* amorphous SiO2 bearing 1.4 free OH groups per nm², ligand transfer O* + SO2Cl2 → O-SO2Cl* + Cl*, which hands Cl to a top Si atom (originally bonded to 4 O), 1.45 nm² surface cell: transition-state theory on r2SCAN+rVV10 (remark: not checked against measurements; one patch of a glass that a learned potential made; the site is in a strained three-membered ring; the surface is metastable, as it has a lower form) log10 of the reaction rate per free site (s⁻¹) from the gas at 1 Torr and 150 °C -18.5, log10 of the reaction rate per free site (s⁻¹) from the gas at 1 Torr and 250 °C -14.8, log10 of the reaction rate per free site (s⁻¹) from the gas at 1 Torr and 350 °C -12.4, log10(k/s⁻¹) from the adsorbed state at 150 °C -13.3, log10(k/s⁻¹) from the adsorbed state at 250 °C -8.4, log10(k/s⁻¹) from the adsorbed state at 350 °C -5.1
* chlorine-terminated Si(110) surface, reaction SiH4(g) + Cl* → SiH3* + HCl(g) (exchange with a surface group; the two bonds swap partners) at a surface Si atom, 1.25 nm² surface cell: transition-state theory on HSE06-D3(BJ)//r2SCAN+rVV10 (remark: not checked against measurements; includes the strain of a crowded layer) log10 of the reaction rate per free site in s⁻¹ from the gas at 1 Torr and 400 °C -22.7, log10 of the reaction rate per free site in s⁻¹ from the gas at 1 Torr and 600 °C -16.8, log10 of the reaction rate per free site in s⁻¹ from the gas at 1 Torr and 800 °C -13.1, log10 of the reaction rate per free site in s⁻¹ from the gas at 1 Torr and 1000 °C -10.5, log10(k/s⁻¹) from the adsorbed state at 400 °C -15.8